DFT results

interstitial C near the interface of SiO2 on 4H-SiC(1-100), 6.2 Å into the 4H-SiC from interface 2, bonded to 1 C + 2 Si at charge +2, bonded to 4 Si at charge -2 by HSE06 hybrid DFT (remark: one site in one model; this method missed its lab check; includes rebonding) → fixed-geometry +2 → +1 level above the valence-band edge of 4H-SiC 1.48 eV, energy gained by relaxing the defect in charge state +1 from the geometry of charge state +2 0.68 eV, fixed-geometry +1 → +2 level above the valence-band edge of 4H-SiC 0.18 eV, energy gained by relaxing the defect in charge state +2 from the geometry of charge state +1 0.61 eV, ΔQ (+2/+1) 9.8 amu^½ Å